First-principles data

Task: estimate the LDA result for the V$_{Se}^{0}$ defect in InGaSeTe (space group P$\bar{6}$m2) (32-atom cell, from the pure elements) (remark: doubtful: it includes the strain energy of another functional's geometry).
Answer: formation energy 2.22 eV

Q: What does PBEsol give for the V$_{Ge}^{0}$ defect (site 9 of 15) in SiGe$_{15}$ (space group P3m1) (48-atom cell) (remark: doubtful)?
A: The M$_{tot}$ per cell is 0.223 Bohr magnetons and the largest on-site spin moment is 0.021 Bohr magnetons.

Q: What does PW91 give for Mg$_{2}$SiGeO$_{6}$ (space group R3)?
A: The effective mass of electrons is 0.40 m₀.

Task: estimate the PBE+D3 result for a sheet of CaCdCl$_{4}$ (space group C2/m) (2 layers).
Answer: cleavage energy E$_{cl}$ 0.27 J/m^2

Task: estimate the PBE result for Ge$_{3}$Sn (space group P3m1) (remark: doubtful).
Answer: density of states N(E) averaged over approximately E$_{F}$ ± 0.4 eV 0.152 states/eV per atom

Task: estimate the PBEsol result for Pt$_{2}$Bi$_{3}$P (space group P2$_{1}$).
Answer: volume 22.7 A^3/atom

Q: What does PBEsol give for the hcp Lu(0001) surface (13.4 Å film)?
A: The E$_{surf}$ is 1.30 J/m^2.

Q: What does r2SCAN give for NbSiC$_{2}$ (space group P6$_{3}$mc)?
A: The density of states N(E) averaged over approximately E$_{F}$ ± 0.4 eV is 0.380 states/eV per atom.

Task: estimate the PBEsol result for the Ge$_{Si}^{0}$ defect (site 2 of 9) in GeSi$_{9}$ (space group Cm) (30-atom cell, Si-rich) (remark: doubtful).
Answer: formation energy -0.03 eV

Q: What does PBEsol give for the (11-20) surface of BeZrB (space group P-6m2) (6.8 Å film)?
A: The work function Φ is 3.69 eV.

Q: What does PET-OMAD-S (machine-learned potential) give for the LuCuNI(11$\bar{2}$0) surface (space group P3m1) (7.4 Å film)?
A: The E$_{surf}$ is 0.68 J/m^2.

Task: estimate the PBEsol result for ScHfCu$_{2}$ (space group P4/mmm).
Answer: density of states N(E) averaged over approximately E$_{F}$ ± 0.2 eV 1.110 states/eV per atom